Calculated properties

With r²SCAN+D3(BJ)-ATM, we obtain for a sheet of HfSn4S9Se (space group Cm) (1 layer) a computed minimum direct band gap of 1.357 eV.